o-hafnium oxide in Pca2_1, complex formed by a Ti-on-Hf substitution and a native O interstitial (Ti_Hf–O_i), charge +1, spin 1/2, about C1 symmetry, nucleus: O with 1 Ti at 2.04 Å and 2 Hf at 2.04 to 2.17 Å, 2.43 Å from the atom with the most spin / HSE06 (remark: this charge is never the stable one; the electron may be partly the host's own; the sign means little, as η is near 1) / quadrupole coupling eQVzz/h of ¹⁷O -1.79 MHz / field-gradient asymmetry η 0.90
baddeleyite (zirconia), Y-on-Zr substitution (YZr), charge +1, spin 1, about C1 symmetry, nucleus: O with 3 Zr at 2.07 to 2.17 Å, 2.66 Å from the atom with the most spin / r2SCAN on HSE06 geometries (remark: a lower, rearranged state exists) / quadrupole coupling eQVzz/h of ¹⁷O 1.02 MHz / net spin on the atom (in its Voronoi cell) 0.078 electrons
zircon-type hafnium silicate, complex formed by an Al-on-Si substitution and a F-on-O substitution (AlSi–FO), charge -1, spin 1/2, about Cs symmetry, nucleus: O with 1 Si at 1.60 Å and 2 Hf at 2.14 to 2.18 Å, 2.14 Å from the atom with the most spin / PBEsol on HSE06 geometries (remark: this charge is never the stable one; the sign means little, as η is near 1) / quadrupole coupling eQVzz/h of ¹⁷O 2.58 MHz
ordered Hf0.5Zr0.5O2 in Pc, complex formed by a C-on-O substitution and an Y-on-Hf substitution (CO–YHf), polar orthorhombic phase, Hf and Zr in alternate (001) planes, charge 0, spin 1/2, on the O site with 2 Hf and 2 Zr at a mean 2.19 Å, about C1 symmetry, nucleus: O with 2 Zr at 1.99 to 2.15 Å and 1 Y at 2.25 Å, 2.62 Å from the atom with the most spin / PBEsol on HSE06 geometries (remark: this charge is never the stable one; the sign means little, as η is near 1) / quadrupole coupling eQVzz/h of ¹⁷O 0.89 MHz